DFT results

Within r2SCAN meta-GGA, Cu (Fm-3m) (in shear on (110) along [001], other stresses relaxed) (remark: past the first instability in r2SCAN) is found to have a strain perpendicular to the slip plane at a shear strain of 17.5% of -0.7 %. Within r2SCAN meta-GGA, MoSi2 (P6222) (C40, [-12-10](0001) shear, all other σij = 0) (remark: treated as a metal, though r2SCAN gives it a small gap) is found to have a strain perpendicular to the slip plane at a shear strain of 19.8% of 2.3 %, a strain perpendicular to the slip plane at a shear strain of 20.6% of 2.6 %, a strain perpendicular to the slip plane at a shear strain of 21% of 2.7 %, a strain perpendicular to the slip plane at a shear strain of 21.4% of 2.9 %, a strain perpendicular to the slip plane at a shear strain of 21.9% of 2.7 % and a strain perpendicular to the slip plane at a shear strain of 22.8% of 2.8 %. Within r2SCAN+rVV10, MoS2 (P63/mmc) (2H polytype, in shear on (0001) along [1-100], other stresses relaxed) is found to have a strain perpendicular to the slip plane at a shear strain of 1.4% of 0.0 %, a strain perpendicular to the slip plane at a shear strain of 2.4% of 0.1 %, a strain perpendicular to the slip plane at a shear strain of 3% of 0.2 %, a strain perpendicular to the slip plane at a shear strain of 3.5% of 0.2 %, a strain perpendicular to the slip plane at a shear strain of 4.4% of 0.4 % and a strain perpendicular to the slip plane at a shear strain of 5.2% of 0.6 %. Within r2SCAN meta-GGA, an ordered alloy formed by replacing 1 out of every 8 Ge atoms with Sn in Ge (Fd-3m) (Ge7Sn (P-43m), uncharged cell, pure shear stress on (111) along [11-2], other stresses zero) is found to have a strain perpendicular to the slip plane at a shear strain of 21% of 0.4 %, a strain perpendicular to the slip plane at a shear strain of 24.5% of 0.3 %, a strain perpendicular to the slip plane at a shear strain of 28% of 0.3 %, a strain perpendicular to the slip plane at a shear strain of 31.5% of 0.1 % and a strain perpendicular to the slip plane at a shear strain of 35% of -0.2 %.